First-principles data

Q: What does r²SCAN give for Ga interstitial near the amorphous Al2O3/amorphous InGa3Zn2O8 interface (d = 1.8 Å into a-InGa3Zn2O8 (interface 1), coordination 4 O for charge +3 and 3 O + 1 Zn for charge +1) (remark: one site in one model; a metastable level in HSE06; the glass itself may hold the carrier; includes a wider rearrangement of the stack; not converged with the cell's size; the same calculation in HSE06 missed its lab check)?
A: The transition level above valence band of amorphous InGa3Zn2O8 (+2/+1) is 1.37 eV.

Q: What does HSE06 give for In on Hf's site near the interface of amorphous HfO2 on amorphous InGa3Zn2O8 (5.7 Å into the amorphous HfO2 from interface 2, at a site bonded to 7 O) (remark: one site in one model; a metastable level; involves a charge at which the stack's own anions bond to each other; not converged with the cell's size; this method missed its lab check)?
A: The transition level above valence band of amorphous InGa3Zn2O8 (+1/0) is 1.61 eV, the transition level below conduction band of amorphous InGa3Zn2O8 (+1/0) is 1.25 eV, the transition level above valence band of amorphous HfO2 (+1/0) is 1.51 eV and the transition level below conduction band of amorphous HfO2 (+1/0) is 4.05 eV.